{"formula": "hydroxylated (101) face of α-cristobalite (SiO2) bearing 4.9 Q³ silanols per nm²", "case": "etch step (*O)SiF3 + HBr(g) → *OH + SiBrF3(g) (HBr breaking the last Si-O back bond; once the site has reacted with 2 HF), computational cell spanning 1.63 nm² in the surface plane", "xc": "HSE06-D3(BJ)//r2SCAN+rVV10", "remark": "not checked against measurements; a proton is already shared or passed in the adsorbed state", "reactant adsorption energy (negative if bound) [eV]": -0.39}
{"formula": "clean Ge(001)-2×1", "case": "reaction B(CH3)3(g) → B(CH3)2* + CH3* (dissociative adsorption; the two halves go to the two atoms of one dimer) at whichever two nearby dimer atoms give the lowest path (bare Ge and bare Ge), 2.56 nm² cell", "xc": "HSE06-D3(BJ)//r2SCAN+rVV10", "remark": "not checked against measurements", "adsorption energy before reaction (negative if bound) [eV]": -0.57, "reaction energy relative to the separated reactants [eV]": -1.27}
{"formula": "(0001) face of beta-Si3N4 carrying 6.0 NH2 and 6.0 NH groups per square nanometer", "case": "etch step (*N)2(*NH)TiF + HF(g) → (*N)2TiF2···*NH2 (HF adding across the Ti-N back bond (to *NH); Ti in place of the reacting Si atom), computational cell spanning 1.50 nm² in the surface plane", "xc": "HSE06-D3(BJ)//r2SCAN+rVV10", "remark": "not checked against measurements", "reactant adsorption energy (negative if bound) [eV]": -0.68, "reaction energy from separated reactants to product [eV]": -0.85}